When the saddle point for the gas-phase AlH(CH3)2 + SnCl4 → AlH(CH3)Cl + Sn(CH3)Cl3 ligand-exchange reaction (singlet path) is calculated with ωB97X-D3(BJ), the incipient Sn–C bond distance is 2.85 angstrom and the Mayer bond order (MBO) of the Sn–C bond being formed is 0.26.